Simulation summary

indium aluminum nitride InAl7N8 in Cm, monoclinic, neutral aluminum monovacancy (VAl) (site 4 of 5), supercell size: 32 atoms, reference: pure elements / PET-OMat-S (machine-learned potential) / formation enthalpy: 8.97 eV
cesium tin mercury bromide Cs2SnHgBr6 in R-3, rhombohedral, neutral antisite mercury on the cesium sublattice (HgCs), supercell size: 30 atoms, reference: pure elements / DFT-PBEsol / formation enthalpy: 4.12 eV
scandium tin antimonide Sc5Sn2Sb in I4/mcm, tetragonal, neutral interstitial hydrogen (H_i), supercell size: 32 atoms, reference: pure elements / DFT-HSE06 (remark: doubtful: it includes the strain energy of another functional's geometry) / formation enthalpy: -0.98 eV
indium gallium arsenide InGa6As7 in Cm, monoclinic, neutral gallium monovacancy (VGa) (site 5 of 6), supercell size: 42 atoms, reference: pure elements / PET-OMat-S (machine-learned potential) / formation enthalpy: 2.98 eV
hafnium cobalt nickel silicide HfCoNiSi3 in R3m, rhombohedral, neutral cobalt interstitial (Co_i), supercell size: 24 atoms, reference: pure elements / r2SCAN+rVV10 / formation enthalpy: -0.72 eV
NbVB in I4/mmm, neutral B vacancy, 30-atom cell, from the pure elements / r2SCAN+SOC / formation enthalpy: 3.49 eV
indium manganese zirconium sulfide In2MnZr2S6 in C2/m, monoclinic, neutral zirconium monovacancy (VZr), supercell size: 33 atoms, reference: pure elements / DFT-HSE06 (remark: not the ground state) / formation enthalpy: 7.85 eV
barium zinc germanide Ba4Zn3Ge in Pmm2, orthorhombic, neutral zinc monovacancy (VZn) (site 1 of 3), supercell size: 32 atoms, reference: pure elements / MACE-MPA-0 (machine-learned potential) (remark: doubtful: it relaxed to a cell whose proportions differ from the given one's by over 8%) / formation enthalpy: 0.61 eV
Mo4 S1 Se3 Te4 in P1, triclinic, neutral tellurium monovacancy (VTe) (site 2 of 4), supercell size: 24 atoms, reference: pure elements / PET-MAD-S 1.6 (machine-learned potential) (remark: doubtful: it includes the strain energy of another functional's geometry) / formation enthalpy: 2.09 eV
intermetallic RhPt2 in I4/mmm, tetragonal, neutral platinum monovacancy (VPt), supercell size: 27 atoms, chemical potential limit: Pt-rich / DFT-HSE06 (remark: doubtful: it includes the strain energy of another functional's geometry) / formation enthalpy: 0.92 eV
C1 N3 V1 W3 in P3m1, trigonal, neutral tungsten monovacancy (v_W) (site 1 of 3), supercell size: 32 atoms, reference: pure elements / SevenNet-0 (machine-learned potential) / formation enthalpy: 2.24 eV
Cd2 O1 S1 in P3m1, trigonal, neutral sulfur monovacancy (VS), supercell size: 36 atoms, reference: pure elements / DFT-PBEsol / formation enthalpy: 1.32 eV
cadmium iron oxide CdFe2O4 in I41/amd, tetragonal, neutral iron monovacancy (VFe), supercell size: 28 atoms, reference: pure elements / TPSS (remark: doubtful: it includes the strain energy of another functional's geometry) / formation enthalpy: 1.82 eV
CaRuCoSi2 in I-4m2, neutral Ca vacancy, 25-atom cell, from the pure elements / AM05 (remark: doubtful: it includes the strain energy of another functional's geometry) / formation enthalpy: 3.84 eV
S6 Se1 Sn4 Te1 in R3m, rhombohedral, neutral tellurium interstitial (Te_i), supercell size: 24 atoms, reference: pure elements / AM05 (remark: doubtful: it includes the strain energy of another functional's geometry) / formation enthalpy: 1.01 eV
intermetallic Be12Fe in I4/mmm, tetragonal, neutral iron monovacancy (VFe), supercell size: 52 atoms, chemical potential limit: Be-rich / WC (remark: doubtful: it includes the strain energy of another functional's geometry) / formation enthalpy: 2.44 eV